Calculations on Sr3Bi2O8 in R-3m with PET-MAD-S 1.6 (machine-learned potential) (remark: without LO-TO splitting) yield a highest Γ-point phonon frequency of 720 cm^-1.
Calculations on a sheet of WMoSe4 (+0.8% uniaxial strain along a shortest lattice vector) with PBEsol yield a resulting in-plane strain in the transverse direction of -0.157 %.
Calculations on rhombohedral MoSTe in #160 (biaxially strained by +1.5% in the (0001) plane) with PBE+D3(BJ) (remark: without LO-TO splitting) yield a highest Γ-point phonon frequency of 404 cm^-1.
With rSCAN, we obtain for orthorhombic PbGe<sub>7</sub> in #25 (remark: doubtful: it includes the strain energy of another functional's geometry) a formation energy of 0.10 eV/atom.
With PBE, we obtain for orthorhombic HgSi<sub>4</sub> in #68 (in the CuSi<sub>4</sub> lattice) an average DOS within approximately ±0.4 eV of the Fermi level of 0.392 states/eV per atom.
Calculations on monoclinic IrCoNi<sub>2</sub>Si<sub>4</sub> in #6 with PBEsol yield an average DOS within approximately ±0.2 eV of the Fermi level of 0.360 states/eV per atom.
Calculations on monoclinic Nb<sub>2</sub>CN in #6 with LDA yield an average DOS within approximately ±0.4 eV of the Fermi level of 0.366 states/eV per atom.
With mBJ, we obtain for tetragonal FeTa<sub>2</sub>O<sub>6</sub> in #136 (opposite spins on successive (001) layers) a largest atomic spin magnetic moment of 3.710 Bohr magnetons. In experiments on FeTa2O6 (P42/mnm), the ordered moment is 4.08 μB (for Fe).
Calculations on TaNbVN3 in P3m1 (at 8 GPa) with PBEsol yield a volume strain ε<sub>V</sub> of -2.186 %.
Calculations on orthorhombic InAl<sub>7</sub>N<sub>8</sub> in #65 with PBEsol yield a theoretical density of 4.865 g/cm^3, an average distance from each atom to its closest neighbor of 2.009 Å, a length of lattice vector a of 5.851 Å, a b lattice parameter of 8.271 Å, a length of lattice vector c of 5.865 Å and an average In-site bond length (6 nearest neighbors) of 2.178 Å.
Calculations on orthorhombic MoO<sub>3</sub> in #63 (-1.2% axial strain in the [001] direction) with rev-vdW-DF2 yield a length of lattice vector a of 3.772 Å, a b lattice parameter of 14.59 Å, a length of lattice vector c of 3.703 Å, a theoretical density of 4.693 g/cm^3, an average distance from each atom to its closest neighbor of 1.799 Å and a minimum first-shell distance around Mo of 1.679 Å. In experiments on unstrained MoO3 (Pnma), the density is 4.7 g/cm³ (given as relative density).
Calculations on TaMo in Cmmm with AM05 yield an average DOS within approximately ±0.2 eV of the Fermi level of 0.643 states/eV per atom and a mean Fermi speed of 7.182 10⁵ m/s.